| compound | symmetry | method | K/G | longitudinal sound velocity [km/s] | transverse acoustic velocity [km/s] | average sound velocity [km/s] | θ_Debye [K] | minimum phonon thermal conductivity [W m-1 K-1] |
|---|---|---|---|---|---|---|---|---|
| K2PdO2 | Immm, No. 71 | r²SCAN | 3.09 | 4.52 | 2.15 | 2.42 | 285 | 0.77 |